First-principles data

Q: What does DFT (LDA) give for a two-dimensional structure of MoO3?
A: The electron affinity is 7.13 eV.

Task: estimate the r²SCAN+rVV10 result for a two-dimensional structure of MnBiSbTe4 (strained +3.6% along both in-plane axes).
Answer: electron affinity 4.52 eV

Q: What does DFT-PBEsol give for a two-dimensional structure of Sn3MgO4 (remark: doubtful)?
A: The electron affinity is 2.82 eV.

Task: estimate the DFT-PBEsol result for a two-dimensional structure of GeSSe (remark: doubtful).
Answer: electron affinity 5.88 eV

Q: What does DFT (LDA) give for a two-dimensional structure of FePTe3 (εyy = +4%, other strain components zero, y in-plane and ⊥ shortest lattice vector)?
A: The electron affinity is 4.95 eV.

Task: estimate the BLYP result for a two-dimensional structure of GeS.
Answer: electron affinity 2.86 eV

Q: What does DFT-PBEsol give for a two-dimensional structure of In2GaSe3?
A: The electron affinity is 4.22 eV.

Task: estimate the HSE06@PBE result for a two-dimensional structure of WSSe (strained +1% along both in-plane axes).
Answer: electron affinity 3.39 eV

Q: What does revPBE give for a sheet of MoSSe (remark: doubtful)?
A: The electron affinity is 3.70 eV.

Task: estimate the LAK result for a two-dimensional structure of MoSeTe (remark: doubtful).
Answer: electron affinity 3.34 eV

Task: estimate the DFT-HSE06 result for a two-dimensional structure of ZnWO4 (strained +1% along both in-plane axes).
Answer: electron affinity 3.79 eV

Q: What does DFT-PBEsol give for a two-dimensional structure of Sb2Te2Se (strained +2% along both in-plane axes)?
A: The electron affinity is 4.37 eV.